Simulation summary

## cubic CdTe (F4̄3m), [210] tensile deformation with full transverse and shear relaxation
r2SCAN meta-GGA results
d_min(Cd–Te) at peak stress (neighbor pairs of the unstrained lattice): 2.82 Å
longest Cd-Te distance at maximum stress among pairs that are neighbours in the undeformed lattice: 3.06 Å